Simulation summary

## Zn4SnSiO8 (space group I-4)
rigid-ion Morse (force field) results
lowest zone-centre optic mode frequency (negative when imaginary): 95.31 cm-1

## Mg3WS6 (space group Fm-3m)
DFT (PBEsol) results
E_f: -0.35 eV atom⁻¹